Within PBEsol on r²SCAN+rVV10 geometries, a substrate-free ZrO₂ film with a thickness of 6 cation layers, cut parallel to the (001) plane of the polar Pca21 crystal (c as polar axis, positive polar surface functionalized with NH₂⁻ and negative one with H⁺, areal density 1 per 27 Å² each) (remark: not checked against measurements; rough, as the bare film leaves this phase) is found to have an energy change from the bare film (per pair of charges put on the faces, taking up NH3, negative if favorable) of -0.192 eV.